First-principles data

## Sr-Ca-Ir compound SrCa2Ir (space group #63), (001) facet, 13.8 Å thick film
HSE06 results
D(E) averaged from about 0.2 eV below to about 0.2 eV above E_F: 0.395 states/eV per atom

## rubidium lanthanum bismuth sulfide Rb2LaBiS4 (space group #10)
HSE06 results
calculated largest energy gap near the Fermi level: 2.634 eV
calculated energy of the lowest unoccupied state relative to the highest occupied state: 2.634 eV

## hafnium manganese germanide HfMn6Ge6 (space group #191), neutral Mn-on-Ge antisite (site 1 of 3), vs. pure elements, 39 atoms/cell
PBEsol results
remark: doubtful
energy of formation: 1.1 eV

## Mg-Cd-Y-Ag compound Mg4Cd2Y3Ag3 (space group #44)
HSE06 results
heat of formation: -0.2 eV per atom